First-principles data

Within rev-vdW-DF2, an ordered monolayer of the sulfonic acid C10H5F17O3S (R-SO3H → RSO3* + H*, R = 1H,1H,2H,2H-perfluorodecyl, H* on a surface anion) on clean h-La2O3(0001) surface (remark: this kind of calculation missed its lab check; at one density or more, includes a rearrangement of the surface) is found to have a packing density with the lowest energy per molecule (out of 2.49, 2.99 and 3.74) of 3.74 molecules/nm². The reaction Zn* + 2 F* + H(Me2amd)(g) → ZnF(Me2amd)(g) + HF(g) (Me2amd = N,N'-dimethylacetamidinate) at the added Zn atom (originally bonded to 5 F) on ZnF2(110) with one added ZnF2 unit (1.65 nm² cell) was studied in HSE06-D3(BJ)//r2SCAN+rVV10 (remark: r2SCAN+rVV10 missed its lab check on which materials etch), where its overall reaction energy per atom removed equals 1.97 eV. The reaction Si-CH3 + CH3OH → Si-OCH3 + CH4 of one molecule with one Si-CH3 bond in porous OSG (SiCOH) network of composition Si27C18O45H54 with three Si atoms for every two methyl groups (attack on Si bonded to 3 O and 1 C, cleaving one typical 1.84 Å bond to C that carries 3 H and 1 Si, at 111°, 111° and 111° to that bond) was studied in r2SCAN on r2SCAN+rVV10 geometries (remark: barely checked against measurements; the glass is a bond-switching model; probably about 0.2 eV too low, to judge by coupled cluster on molecules), where its transition-state energy (relative to the free gas and the empty glass) equals 1.88 eV and its activation barrier (from the molecule's lowest state beside the bond) equals 2.12 eV. Within PBEsol on HSE06 geometries, the (F(O) + O(N)) complex in sinoite (disilicon dinitride oxide) (charge +1, spin 1/2, about C1 symmetry, nucleus: Si with 2 N at 1.71 Å and 1 O at 1.86 Å, with the most spin) (remark: this charge is never the stable one) is found to have a net spin on the atom (in its Voronoi cell) of 0.523 electrons. gaseous MoH3 (name: molybdenum trihydride) was studied in binary-encounter-Bethe (BEB) theory on G0W0 levels//ωB97X-D3(BJ) (remark: not checked against measurements), where its electron-impact ionization rate coefficient (Maxwellian electrons, kT = 2 eV) equals 4.1e-16 m³/s, its electron-impact ionization rate coefficient (Maxwellian electrons, kT = 3 eV) equals 2.9e-15 m³/s, its electron-impact ionization rate coefficient (Maxwellian electrons, kT = 5 eV) equals 1.6e-14 m³/s and its electron-impact ionization rate coefficient (Maxwellian electrons, kT = 10 eV) equals 6.9e-14 m³/s. Within PBE0-D3(BJ)//ωB97X-D3(BJ), the gas-phase reaction Hf(MeCp)2(CH3)2 + Si(NH2)4 → Hf(MeCp)(CH3)2(NH2) + Si(NH2)3(cyclo[C(CH3)CHCHCHCH]) (second reactant: a molecular model of an amino group; surface modeled: silicon nitride) (remark: not checked against measurements; another of the model's groups binds in the highest saddle, which may lie too low) is found to have an activation enthalpy at 298 K (from separated reactants, singlet path) of 164.2 kJ/mol. solid Gd(C5H4SiMe3)3 (C5H4SiMe3 has SMILES C[Si](C)(C)c1cc[cH-]c1) (molecular crystal, orthorhombic, Pbca, Z = 8) was studied in rev-vdW-DF2, where its density equals 1.465 g/cm³, its shortest lattice constant equals 8.174 Å, its middle lattice constant equals 21.955 Å and its longest lattice constant equals 28.747 Å. Within PBE0-D3(BJ)//ωB97X-D3(BJ), the entrance complex for the Rh(CO)4 + HF abstraction channel of the gas-phase F + RhH(CO)4 reaction (2S+1 = 2) (remark: not checked against measurements) is found to have an enthalpy at 298 K relative to the separated reactants of -143.3 kJ/mol. Within DFT-HSE06, an O vacancy with added 2 H near the interface of monoclinic HfO2(001) on amorphous SiO2 (0.7 Å into the monoclinic HfO2 from interface 1) (remark: one site in one model; not checked against measurements) is found to have a passivation reaction energy (negative if exothermic) exchanging atoms with H2 molecules (Fermi level at mid-gap of monoclinic HfO2) of -0.38 eV. the gas-phase dissociative electron attachment e⁻ + Sc(vinyl)3 → Sc(vinyl)2 + C2H3⁻ was studied in r2SCAN-D4//ωB97X-D3(BJ) (remark: not checked against measurements), where its thermochemical threshold energy at 0 K equals 2.95 eV. gaseous Mo(C6H6)2 (name: bis(benzene)molybdenum) was studied in binary-encounter-Bethe (BEB) theory on G0W0 levels//ωB97X-D3(BJ) (remark: not checked against measurements), where its electron-impact ionization rate coefficient (Maxwellian electrons, kT = 2 eV) equals 6e-15 m³/s, its electron-impact ionization rate coefficient (Maxwellian electrons, kT = 3 eV) equals 2.4e-14 m³/s, its electron-impact ionization rate coefficient (Maxwellian electrons, kT = 5 eV) equals 9.5e-14 m³/s and its electron-impact ionization rate coefficient (Maxwellian electrons, kT = 10 eV) equals 3.5e-13 m³/s. Within DFT-r2SCAN, interstitial O in HfO2 (Pca21) (net spin 0 μB at charge +2 and 1 μB at charge +1, in a metastable form at charge +1) (remark: a lower electronic state was found; one charge is never the lowest (negative U); the carrier changes its orbital on the way; such barriers missed their lab check, and real ones can be far lower) is found to have a Marcus capture barrier (electron capture at charge +2) of 0.27 eV, a classical capture barrier from the configuration-coordinate curves (hole capture at charge +1) of 0.12 eV and a Marcus capture barrier (hole capture at charge +1) of 0.17 eV.